DFT results

Formula  Symmetry  Case  Theory  Remark  Energy of substitution [eV]
trigonal CdTe₈Zn₇  P3m1  Al incorporated on the Zn sublattice (AlZn) (site 5 of 7), 1 of 21 replaced  SG4  doubtful: it includes the strain energy of another functional's geometry  1.24
trigonal Ba₃N₂O₁₂Si₆  P3̄  C incorporated on the N sublattice (CN), 1 of 4 replaced  WC  doubtful: it includes the strain energy of another functional's geometry  4.55
tetragonal O₃PbTi  -  As incorporated on the O sublattice (AsO) (1-fold site), 1 of 18 replaced  OFR2  doubtful: it includes the strain energy of another functional's geometry  5.99
stannite-type Cu₂SiTe₄Zn  -  Pb incorporated on the Si sublattice (PbSi), 1 of 5 replaced  r²SCAN+rVV10  -  0.19
Sn5Te6  C2/m  P substituting for Te (site 1 of 2), 1 in 18  PBEsol  -  0.85
trigonal Hf₃Se₃Te₅Zr  P3m1  Bi incorporated on the Te sublattice (BiTe) (site 1 of 5), 1 of 20 replaced  rVV10  -  1.46
trigonal Al₂HfPd₃  P3̄m1  Au incorporated on the Pd sublattice (AuPd) (next to 7 Al, 1 Hf and 6 Pd), 1 of 18 replaced  r²SCAN  -  0.94
tetragonal PScSr  P4/nmm  B incorporated on the P sublattice (BP), 1 of 8 replaced  r²SCAN  -  3.14